[PBE] ordered W₀.₅Mo₀.₅S₁.₅Te₀.₅ (space group P3m1, #156), neutral S_Mo defect, 24-atom host supercell: total spin magnetic moment of the cell = 0.000 μ_B, maximum local spin moment = 0.000 μ_B
[PBE] SiC (silicon carbide) (space group R3m, #160), P_Si defect, -1% biaxial strain in the (111) plane, 1/16 doping (remark: doubtful): total spin magnetic moment of the cell = 0.111 μ_B, maximum local spin moment = 0.006 μ_B
[r2SCAN] AlBN₂ (space group Pmc2₁, #26), Si_B defect, 1 out of 16: total spin magnetic moment of the cell = 1 μ_B, maximum local spin moment = 0.078 μ_B
[r2SCAN] frankdicksonite (barium fluoride), K_Ba defect, 1 out of 8: total spin magnetic moment of the cell = 1 μ_B, maximum local spin moment = 0.093 μ_B